DFT results

With rev-vdW-DF2//r2SCAN+rVV10, we obtain for the reaction Ba* + 2 F* + Al(CH3)3(g) → Ba vacancy + BaF(CH3)(g) + AlF(CH3)2(g) at a top Ba atom (originally bonded to 7 F) on (111) surface of BaF2 (1.48 nm² cell) (remark: r2SCAN+rVV10 missed its lab check on which materials etch) an overall reaction energy, normalised to the number of atoms removed of 6.24 eV.